DFT results

PBE0 gives KNa2LaI6 (R3) (+1% biaxial strain in the (0001) plane) a calculated energy band gap of 5.26 eV.

GGA-PBEsol gives monoclinic CsAgO2 (#15) a calculated energy band gap of 1.27 eV.

r²SCAN predicts that monoclinic Sr3In2As4 (#12) has a calculated energy band gap of 0.46 eV.

HSE gives rhombohedral GaAl4N5 (#160) (at 8 GPa) a calculated energy band gap of 4.12 eV.